| crystal | space group | theory | result |
|---|---|---|---|
| Ca3Ge2Si2 | C2/m | r2SCAN meta-GGA | Ge 4s PDOS per atom integrated over occupied states 1.6; mean energy of the filled germanium 4s states measured from the Fermi level -8.53 eV; Ge 4p PDOS per atom integrated over occupied states 3.5; mean energy of the filled germanium 4p states measured from the Fermi level -2.53 eV; Si 3p PDOS per atom integrated over occupied states 3.3; mean energy of the filled silicon 3p states measured from the Fermi level -3.42 eV |
| Sn2MnZr3Hf3 | P-62m | r2SCAN meta-GGA | Sn 5s PDOS per atom integrated over occupied states 1.3; mean energy of the filled tin 5s states measured from the Fermi level -7.95 eV; Sn 5p PDOS per atom integrated over occupied states 3.0; mean energy of the filled tin 5p states measured from the Fermi level -2.82 eV |
| Ca2Ni6As5 | I4/mmm | r2SCAN meta-GGA | Ni 3d PDOS per atom integrated over occupied states 8.9; mean energy of the filled nickel 3d states measured from the Fermi level -2.05 eV; As 4s PDOS per atom integrated over occupied states 1.7; mean energy of the filled arsenic 4s states measured from the Fermi level -12.22 eV; As 4p PDOS per atom integrated over occupied states 4.0; mean energy of the filled arsenic 4p states measured from the Fermi level -4.54 eV |
| IrSr5Ba4 | I4/mmm | r2SCAN meta-GGA | Ba 5p PDOS per atom integrated over occupied states 6.0; mean energy of the filled barium 5p states measured from the Fermi level -14.79 eV; Ir 5d PDOS per atom integrated over occupied states 9.0; mean energy of the filled iridium 5d states measured from the Fermi level -1.70 eV |
| WV4S8 | P63/mmc | r2SCAN meta-GGA | W 5d PDOS per atom integrated over occupied states 4.8; mean energy of the filled tungsten 5d states measured from the Fermi level -3.98 eV; V 3d PDOS per atom integrated over occupied states 3.9; mean energy of the filled vanadium 3d states measured from the Fermi level -2.74 eV; S 3p PDOS per atom integrated over occupied states 4.5; mean energy of the filled sulfur 3p states measured from the Fermi level -4.50 eV |
| Sc2NiPtAs2 | Pm | r2SCAN meta-GGA | As 4s PDOS per atom integrated over occupied states 1.6; mean energy of the filled arsenic 4s states measured from the valence band edge -12.00 eV; As 4p PDOS per atom integrated over occupied states 4.0; mean energy of the filled arsenic 4p states measured from the valence band edge -4.03 eV |
| C19H11BrN2O3 | P-1 | r2SCAN+rVV10 | C 2p PDOS per atom integrated over occupied states 2.6; mean energy of the filled carbon 2p states measured from the valence band edge -5.30 eV; H 1s PDOS per atom integrated over occupied states 0.6; mean energy of the filled hydrogen 1s states measured from the valence band edge -6.26 eV; O 2p PDOS per atom integrated over occupied states 4.2; mean energy of the filled oxygen 2p states measured from the valence band edge -5.12 eV |
| C14H9IN2 | P-1 | r2SCAN+rVV10 | C 2p PDOS per atom integrated over occupied states 2.8; mean energy of the filled carbon 2p states measured from the valence band edge -5.08 eV; H 1s PDOS per atom integrated over occupied states 0.7; mean energy of the filled hydrogen 1s states measured from the valence band edge -6.11 eV; N 2p PDOS per atom integrated over occupied states 3.5; mean energy of the filled nitrogen 2p states measured from the valence band edge -3.58 eV |
| BiSn4In5 | P4/mmm | r2SCAN meta-GGA | Sn 5p PDOS per atom integrated over occupied states 2.3; mean energy of the filled tin 5p states measured from the Fermi level -3.05 eV; Bi 6s PDOS per atom integrated over occupied states 1.8; mean energy of the filled bismuth 6s states measured from the Fermi level -10.76 eV; Bi 6p PDOS per atom integrated over occupied states 3.0; mean energy of the filled bismuth 6p states measured from the Fermi level -2.81 eV |
| Na2K3RbAs2 | P3m1 | r2SCAN+rVV10 | As 4p PDOS per atom integrated over occupied states 4.8; mean energy of the filled arsenic 4p states measured from the valence band edge -0.50 eV |
| C10H12Cl2O4 | P21/c | r2SCAN+rVV10 | C 2p PDOS per atom integrated over occupied states 2.7; mean energy of the filled carbon 2p states measured from the valence band edge -4.72 eV; H 1s PDOS per atom integrated over occupied states 0.7; mean energy of the filled hydrogen 1s states measured from the valence band edge -5.05 eV; O 2p PDOS per atom integrated over occupied states 4.5; mean energy of the filled oxygen 2p states measured from the valence band edge -3.36 eV |
| Sn2Y4N | I4/mmm | r2SCAN meta-GGA | Y 4d PDOS per atom integrated over occupied states 1.8; mean energy of the filled yttrium 4d states measured from the Fermi level -2.62 eV; Sn 5s PDOS per atom integrated over occupied states 1.4; mean energy of the filled tin 5s states measured from the Fermi level -7.71 eV; Sn 5p PDOS per atom integrated over occupied states 3.3; mean energy of the filled tin 5p states measured from the Fermi level -2.26 eV |
| Hf4InSnB2 | P-6m2 | r2SCAN meta-GGA | Hf 5d PDOS per atom integrated over occupied states 2.9; mean energy of the filled hafnium 5d states measured from the Fermi level -2.01 eV; In 5s PDOS per atom integrated over occupied states 1.2; mean energy of the filled indium 5s states measured from the Fermi level -4.95 eV; In 5p PDOS per atom integrated over occupied states 2.2; mean energy of the filled indium 5p states measured from the Fermi level -2.03 eV |
| Rh4TiLa2Ge3 | P-4m2 | r2SCAN meta-GGA | La 5d PDOS per atom integrated over occupied states 2.1; mean energy of the filled lanthanum 5d states measured from the Fermi level -2.53 eV; La 4f PDOS per atom integrated over occupied states 0.2; mean energy of the filled lanthanum 4f states measured from the Fermi level -1.95 eV; Ti 3d PDOS per atom integrated over occupied states 2.7; mean energy of the filled titanium 3d states measured from the Fermi level -2.07 eV |
| Ba2N2S | C2/c | r2SCAN+rVV10 | Ba 5p PDOS per atom integrated over occupied states 6.0; mean energy of the filled barium 5p states measured from the valence band edge -13.31 eV; N 2p PDOS per atom integrated over occupied states 3.6; mean energy of the filled nitrogen 2p states measured from the valence band edge -5.32 eV; S 3p PDOS per atom integrated over occupied states 5.3; mean energy of the filled sulfur 3p states measured from the valence band edge -2.46 eV |
| C14H8Cl2CuO4 | P21/c | r2SCAN+rVV10 | Cu 3d PDOS per atom integrated over occupied states 9.2; mean energy of the filled copper 3d states measured from the valence band edge -2.43 eV; H 1s PDOS per atom integrated over occupied states 0.7; mean energy of the filled hydrogen 1s states measured from the valence band edge -6.30 eV; C 2p PDOS per atom integrated over occupied states 2.5; mean energy of the filled carbon 2p states measured from the valence band edge -5.41 eV |
| FeKCl2F | P4/mmm | r2SCAN+U | K 3p PDOS per atom integrated over occupied states 6.0; mean energy of the filled potassium 3p states measured from the valence band edge -12.43 eV; Fe 3d PDOS per atom integrated over occupied states 6.2; mean energy of the filled iron 3d states measured from the valence band edge -3.30 eV; Cl 3p PDOS per atom integrated over occupied states 5.7; mean energy of the filled chlorine 3p states measured from the valence band edge -2.42 eV |
| AlIn3Sr3 | C2/m | r2SCAN meta-GGA | In 5s PDOS per atom integrated over occupied states 1.4; mean energy of the filled indium 5s states measured from the Fermi level -5.29 eV; In 5p PDOS per atom integrated over occupied states 2.7; mean energy of the filled indium 5p states measured from the Fermi level -1.54 eV; Al 3p PDOS per atom integrated over occupied states 2.5; mean energy of the filled aluminum 3p states measured from the Fermi level -2.34 eV |
| Zn8Pd3Y3 | Immm | r2SCAN meta-GGA | Y 4d PDOS per atom integrated over occupied states 2.5; mean energy of the filled yttrium 4d states measured from the Fermi level -2.31 eV; Pd 4d PDOS per atom integrated over occupied states 9.4; mean energy of the filled palladium 4d states measured from the Fermi level -3.26 eV; Zn 3d PDOS per atom integrated over occupied states 10; mean energy of the filled zinc 3d states measured from the Fermi level -7.46 eV |
| Nb6SnBi | Pm-3 | r2SCAN meta-GGA | Bi 6s PDOS per atom integrated over occupied states 1.4; mean energy of the filled bismuth 6s states measured from the Fermi level -12.04 eV; Bi 6p PDOS per atom integrated over occupied states 3.3; mean energy of the filled bismuth 6p states measured from the Fermi level -4.00 eV |
| Bi3Mg4 | I-43d | r2SCAN+rVV10 | Bi 6s PDOS per atom integrated over occupied states 1.9; mean energy of the filled bismuth 6s states measured from the Fermi level -10.82 eV; Bi 6p PDOS per atom integrated over occupied states 4.6; mean energy of the filled bismuth 6p states measured from the Fermi level -2.36 eV |
| SnZn4Au3Ba2 | P-4m2 | r2SCAN meta-GGA | Sn 5s PDOS per atom integrated over occupied states 1.8; mean energy of the filled tin 5s states measured from the Fermi level -7.24 eV; Sn 5p PDOS per atom integrated over occupied states 3.7; mean energy of the filled tin 5p states measured from the Fermi level -2.60 eV |
| Y2Pt2Si3 | Cmcm | r2SCAN meta-GGA | Y 4d PDOS per atom integrated over occupied states 2.3; mean energy of the filled yttrium 4d states measured from the Fermi level -2.98 eV; Pt 5d PDOS per atom integrated over occupied states 9.0; mean energy of the filled platinum 5d states measured from the Fermi level -4.21 eV; Si 3p PDOS per atom integrated over occupied states 2.9; mean energy of the filled silicon 3p states measured from the Fermi level -3.97 eV |
| Sn2Ni2Th | P4/nmm | r2SCAN meta-GGA | Th 6d PDOS per atom integrated over occupied states 2.9; mean energy of the filled thorium 6d states measured from the Fermi level -2.58 eV; Th 5f PDOS per atom integrated over occupied states 0.5; mean energy of the filled thorium 5f states measured from the Fermi level -1.62 eV; Ni 3d PDOS per atom integrated over occupied states 8.9; mean energy of the filled nickel 3d states measured from the Fermi level -1.94 eV |
| Pt2NiLa | R-3m | r2SCAN meta-GGA | La 5d PDOS per atom integrated over occupied states 2.2; mean energy of the filled lanthanum 5d states measured from the Fermi level -3.24 eV; La 4f PDOS per atom integrated over occupied states 0.2; mean energy of the filled lanthanum 4f states measured from the Fermi level -2.37 eV; Ni 3d PDOS per atom integrated over occupied states 8.8; mean energy of the filled nickel 3d states measured from the Fermi level -1.62 eV |
| In3La4Ge | Pmm2 | r2SCAN meta-GGA | In 5p PDOS per atom integrated over occupied states 2.2; mean energy of the filled indium 5p states measured from the Fermi level -1.42 eV; Ge 4s PDOS per atom integrated over occupied states 1.4; mean energy of the filled germanium 4s states measured from the Fermi level -8.13 eV; Ge 4p PDOS per atom integrated over occupied states 2.9; mean energy of the filled germanium 4p states measured from the Fermi level -1.92 eV |
| Ga2Au2Ba3 | Immm | r2SCAN meta-GGA | Ga 4p PDOS per atom integrated over occupied states 2.8; mean energy of the filled gallium 4p states measured from the Fermi level -2.14 eV |
| Ga4La3Ge4 | P2/m | r2SCAN meta-GGA | La 5d PDOS per atom integrated over occupied states 2.1; mean energy of the filled lanthanum 5d states measured from the Fermi level -2.51 eV; La 4f PDOS per atom integrated over occupied states 0.2; mean energy of the filled lanthanum 4f states measured from the Fermi level -1.72 eV; Ga 4s PDOS per atom integrated over occupied states 1.0; mean energy of the filled gallium 4s states measured from the Fermi level -7.02 eV |
| Pt3InSb2 | Cmcm | r2SCAN meta-GGA | Pt 5d PDOS per atom integrated over occupied states 9.0; mean energy of the filled platinum 5d states measured from the Fermi level -3.85 eV; In 5s PDOS per atom integrated over occupied states 1.3; mean energy of the filled indium 5s states measured from the Fermi level -6.06 eV; In 5p PDOS per atom integrated over occupied states 2.0; mean energy of the filled indium 5p states measured from the Fermi level -3.87 eV |
| Ir4Sc4Y3 | Immm | r2SCAN meta-GGA | Y 4d PDOS per atom integrated over occupied states 2.0; mean energy of the filled yttrium 4d states measured from the Fermi level -2.55 eV; Sc 3d PDOS per atom integrated over occupied states 1.8; mean energy of the filled scandium 3d states measured from the Fermi level -2.33 eV; Ir 5d PDOS per atom integrated over occupied states 8.2; mean energy of the filled iridium 5d states measured from the Fermi level -2.80 eV |
| MgMn6(PO4)6 | P1 | r2SCAN+U | Mn 3d PDOS per atom integrated over occupied states 5.0; mean energy of the filled manganese 3d states measured from the valence band edge -3.27 eV; P 3p PDOS per atom integrated over occupied states 1.0; mean energy of the filled phosphorus 3p states measured from the valence band edge -5.96 eV; O 2p PDOS per atom integrated over occupied states 5.1; mean energy of the filled oxygen 2p states measured from the valence band edge -3.82 eV |
| Bi2GaCs3 | Ibam | r2SCAN+rVV10 | Cs 5p PDOS per atom integrated over occupied states 6.0; mean energy of the filled cesium 5p states measured from the valence band edge -9.87 eV; Ga 4s PDOS per atom integrated over occupied states 1.2; mean energy of the filled gallium 4s states measured from the valence band edge -5.64 eV; Ga 4p PDOS per atom integrated over occupied states 2.0; Bi 6s PDOS per atom integrated over occupied states 1.7 |